With DFT (r2SCAN), we obtain for the (10-14) facet of magnesium niobium oxide Mg4Nb2O9 (space group P-3c1, #165) a surface formation energy of 1.29 J/m^2.